Calculated properties

compound  functional  remark  log10 of the desorption rate constant in s⁻¹ (200 °C)  log10 of the desorption rate constant in s⁻¹ (300 °C)  log10 of the desorption rate constant in s⁻¹ (400 °C)
C6H6 adsorbed on Mo(321)  detailed balance with unit sticking on RPBE//rev-vdW-DF2  the same calculation in rev-vdW-DF2 missed its lab check on binding energies  6.3  8.2  9.4